First-principles data

Compound	Symmetry	Case	Method	Result
La2Ce2O7	Fd-3m	-	HSE06	magnetic moment 0.00 μ_B/atom
BiMg2O4	P2221	carriers: electrons	HSE06 with spin-orbit coupling where it matters, over all directions	conduction-band effective mass 0.96 m0